DFT results

Ir2MgOs2Y3 [#123] by r²SCAN => calculated density 11.53 g/cm^3, ΔE vs. competing phases 309 meV per atom, cohesive energy E_c 5.88 eV atom⁻¹, electronic density of states at the Fermi level N(E_F) 0.32 per eV per atom
P63/mmc Co(0001) on Pm-3m TmAu(111) by r2SCAN+rVV10 => work of separation (WoS) 2.85 J m⁻², closest atomic contact across the interface 2.62 Å, work function of Co minus that of TmAu 1.36 eV
pyrochlore-type tungsten trioxide by r²SCAN => heat of formation -2.26 eV atom⁻¹ [experiment: WO3 (P21/c): formation enthalpy = -200.84 kcal/mol (298 K)]
Al0.375In0.625As/Al0.25Ga0.75As0.5Sb0.5 heterojunction, (001) orientation, at the in-plane lattice constant of InP by HSE06+SOC => CBM of Al0.25Ga0.75As0.5Sb0.5 relative to Al0.375In0.625As 0.345 eV, VBM of Al0.375In0.625As relative to Al0.25Ga0.75As0.5Sb0.5 -0.434 eV, calculated bandgap of Al0.375In0.625As 1.15 eV, calculated bandgap of Al0.25Ga0.75As0.5Sb0.5 1.06 eV